Computed values

compound  case  theory  remark  result
TaN(100) (cubic, clean, distorted)  Cl atom (bonded to Ti, and to Ta of the surface; one of 4 alike) of intact adsorbed TiCl4, coverage = 0.65/nm2  r²SCAN ΔSCF on r²SCAN+rVV10 geometries  not checked against measurements; the thin slab distorts; the surface is metastable, as it has a lower form; the slab is probably too thin, so it may be 0.4 eV off  core-level Cl 2p3/2 binding-energy shift (relative to Cl bonded to Ti in gaseous TiCl4, after adding the adsorbate-free surface's work function) -3.31 eV; initial-state part of the Cl 2p3/2 shift (relative to Cl bonded to Ti in gaseous TiCl4, after adding the adsorbate-free surface's work function) -1.28 eV; final-state (screening) part of the Cl 2p3/2 shift (relative to Cl bonded to Ti in gaseous TiCl4, after adding the adsorbate-free surface's work function) -2.03 eV
bare m-HfO2(001) surface  Cl atom (bonded to Ti; one of 2 alike) of intact adsorbed TiCl4, coverage = 0.95/nm2  PBEsol ΔSCF on r²SCAN+rVV10 geometries  not checked against measurements; the surface is metastable, as it has a lower form; at best metastable, as a reacted form is lower  core-level Cl 2p3/2 binding-energy shift (relative to Cl bonded to Ti in gaseous TiCl4) -1.60 eV
clean (111) surface of iridium  Cl atom (bonded to W, and to Ir of the surface; Cl-W 2.55 Å, Cl-surface Ir 2.40 Å; one of 2 alike) of intact adsorbed WOCl4, coverage = 0.98/nm2  r²SCAN ΔSCF on r²SCAN+rVV10 geometries  not checked against measurements; partly dissociated, with a bond stretched by over 18%; at best metastable, as a reacted form is lower  core-level Cl 2p3/2 binding-energy shift (relative to Cl bonded to W in gaseous WOCl4, after adding the adsorbate-free surface's work function) -2.27 eV; initial-state part of the Cl 2p3/2 shift (relative to Cl bonded to W in gaseous WOCl4, after adding the adsorbate-free surface's work function) 0.34 eV; final-state (screening) part of the Cl 2p3/2 shift (relative to Cl bonded to W in gaseous WOCl4, after adding the adsorbate-free surface's work function) -2.61 eV
a-InGaZnO4 (6.9 OH/nm²)  Cl atom (bonded to Ta, and to Zn of the surface) of intact adsorbed TaCl5, coverage = 0.86/nm2  r²SCAN ΔSCF on r²SCAN+rVV10 geometries  not checked against measurements; one small patch, and a learned potential made the glass; the surface is metastable, as it has a lower form; at best metastable, as a reacted form is lower; a bond of the surface opens  core-level Cl 2p3/2 binding-energy shift (relative to Cl bonded to Ta in gaseous TaCl5, a mean over 5 such atoms) -2.26 eV; initial-state part of the Cl 2p3/2 shift (relative to Cl bonded to Ta in gaseous TaCl5, a mean over 5 such atoms) -1.23 eV; final-state (screening) part of the Cl 2p3/2 shift (relative to Cl bonded to Ta in gaseous TaCl5, a mean over 5 such atoms) -1.03 eV
bare (0001) β-Si3N4  Cl atom (bonded to Ta, and to Si of the surface; Cl-Ta 2.85 Å, Cl-surface Si 2.08 Å) of intact adsorbed TaCl5, coverage = 0.67/nm2  r²SCAN ΔSCF on r²SCAN+rVV10 geometries  not checked against measurements; the surface is metastable, as it has a lower form; partly dissociated, with a bond stretched by over 18%  core-level Cl 2p3/2 binding-energy shift (relative to Cl bonded to Ta in gaseous TaCl5, a mean over 5 such atoms) -0.10 eV; initial-state part of the Cl 2p3/2 shift (relative to Cl bonded to Ta in gaseous TaCl5, a mean over 5 such atoms) 0.92 eV; final-state (screening) part of the Cl 2p3/2 shift (relative to Cl bonded to Ta in gaseous TaCl5, a mean over 5 such atoms) -1.02 eV
clean (0001) surface of ruthenium  Cl atom (bonded to P, and to Ru of the surface; one of 2 alike) of intact adsorbed PCl3, coverage = 0.99/nm2  r²SCAN ΔSCF on r²SCAN+rVV10 geometries  not checked against measurements; at best metastable, as a reacted form is lower  core-level Cl 2p3/2 binding-energy shift (relative to Cl bonded to P in gaseous PCl3, after adding the adsorbate-free surface's work function) -2.36 eV; initial-state part of the Cl 2p3/2 shift (relative to Cl bonded to P in gaseous PCl3, after adding the adsorbate-free surface's work function) 0.80 eV; final-state (screening) part of the Cl 2p3/2 shift (relative to Cl bonded to P in gaseous PCl3, after adding the adsorbate-free surface's work function) -3.16 eV
SiO2(101) (α-cristobalite, single SiOH: 4.9 nm⁻²)  Cl atom (bonded to Mo; accepting an H bond from O; one of 4 alike) of intact adsorbed MoCl5, coverage = 0.61/nm2  r²SCAN ΔSCF on r²SCAN+rVV10 geometries  not checked against measurements  core-level Cl 2p3/2 binding-energy shift (relative to Cl bonded to H in gaseous HCl) -2.88 eV; initial-state part of the Cl 2p3/2 shift (relative to Cl bonded to H in gaseous HCl) -0.11 eV; final-state (screening) part of the Cl 2p3/2 shift (relative to Cl bonded to H in gaseous HCl) -2.77 eV
clean (110) surface of tantalum  Cl atom (bonded to 3 Ta of the surface; one of 2 alike) of reacted BCl3 (split into BCl (on Ta) and 2 × Cl (on Ta)), coverage = 0.81/nm2  RPBE ΔSCF on r²SCAN+rVV10 geometries  not checked against measurements; other products may be lower  core-level Cl 2p3/2 binding-energy shift (relative to Cl bonded to B in gaseous BCl3, after adding the adsorbate-free surface's work function) -2.48 eV
bare Co(0001)  Cl atom (bonded to 3 Co of the surface; one of 2 alike) of reacted SOCl2 (split into S (on Co), O (on Co) and 2 × Cl (on Co)), coverage 1.19 per nm²  RPBE ΔSCF on r²SCAN+rVV10 geometries  not checked against measurements; other products may be lower  core-level Cl 2p3/2 binding-energy shift (relative to Cl bonded to S in gaseous SOCl2, after adding the adsorbate-free surface's work function) -2.92 eV
hydroxylated (0001) surface of wurtzite ZnO with 5.6 bridging OH groups per nm²  Cl atom (bonded to Zn of the surface) of reacted AlCl3 (split into AlCl2 (on O and Zn) and Cl (on Zn)), coverage = 0.92/nm2  HSE06 ΔSCF on r²SCAN+rVV10 geometries  not checked against measurements; the slab has an unscreened polarization field; other products may be lower  core-level Cl 2p3/2 binding-energy shift (relative to Cl bonded to Al in gaseous AlCl3) -4.98 eV
Si(100)-(2×1) with the dangling bond of every dimer atom saturated by one H  Cl atom (bonded to Mo; Cl-Mo 2.27 Å) of intact adsorbed MoOCl4, coverage = 0.85/nm2  HSE06 ΔSCF on r²SCAN+rVV10 geometries  not checked against measurements; partly dissociated, with a bond stretched by over 18%; at best metastable, as a reacted form is lower; a bond of the surface opens  core-level Cl 2p3/2 binding-energy shift (relative to Cl bonded to Mo in gaseous MoOCl4) -2.80 eV
Mo(110) slab with a p(2×1) array of O adatoms in threefold-coordinated hollows (½ monolayer)  Cl atom (bonded to Hf, and to 2 Mo of the surface) of intact adsorbed HfCp2Cl2, coverage = 0.89/nm2  PBEsol ΔSCF on r²SCAN+rVV10 geometries  not checked against measurements  core-level Cl 2p3/2 binding-energy shift (relative to Cl bonded to Hf in gaseous HfCp2Cl2, after adding the adsorbate-free surface's work function) -0.12 eV
hydroxylated monoclinic ZrO2 (-111) facet with 4.5 μ-OH groups per nm²  Cl atom (bonded to 2 F, and to O of the surface) of intact adsorbed ClF3, coverage = 0.75/nm2  r²SCAN ΔSCF on r²SCAN+rVV10 geometries  not checked against measurements; at best metastable, as a reacted form is lower; less sure, as electrons probably drifted into a level that the hole pulls down  core-level Cl 2p3/2 binding-energy shift (relative to Cl bonded to 3 F in gaseous ClF3) -4.68 eV; final-state (screening) part of the Cl 2p3/2 shift (relative to Cl bonded to 3 F in gaseous ClF3) -3.02 eV
gaseous tin dichloride (SnCl2)  Cl atom (bonded to Sn; one of 2 alike), isolated, in vacuum  all-electron r²SCAN ΔSCF on r²SCAN+rVV10 geometries  -  core-level Cl 2p3/2 binding-energy shift (relative to Cl bonded to H in gaseous HCl) -2.19 eV
clean (111) surface of copper  Cl atom (bonded to 3 Cu of the surface) of the adsorbed product of the step TaCl5 → TaCl4* + Cl*, coverage = 1.14/nm2  PBEsol ΔSCF on r²SCAN+rVV10 geometries  not checked against measurements; the product may have lower forms  core-level Cl 2p3/2 binding-energy shift (relative to Cl bonded to Ta in gaseous TaCl5, a mean over 5 such atoms, after adding the adsorbate-free surface's work function) -2.67 eV
AlN(0001) with a 3:4 ratio of adsorbed F to top-layer Al  Cl atom (bonded to Al, and to Al of the surface) of intact adsorbed AlMe2Cl, coverage = 1.00/nm2  PBEsol ΔSCF on r²SCAN+rVV10 geometries  not checked against measurements; the slab has an unscreened polarization field; at best metastable, as a reacted form is lower; a bond of the surface opens  core-level Cl 2p3/2 binding-energy shift (relative to Cl bonded to Al in gaseous AlMe2Cl) 0.80 eV